Simulation summary

## rhombohedral Mg$_2$TeS (space group #160), free holes
r2SCAN + spin-orbit coupling results
thermoelectric power at room temperature and a carrier density of 1e+18 cm⁻³: 497 μV K⁻¹
thermoelectric power at room temperature and a carrier density of 1e+19 cm⁻³: 301 μV K⁻¹
thermoelectric power at room temperature and a carrier density of 1e+20 cm⁻³: 117 μV K⁻¹
thermoelectric power at room temperature and a carrier density of 1e+21 cm⁻³: 19 μV K⁻¹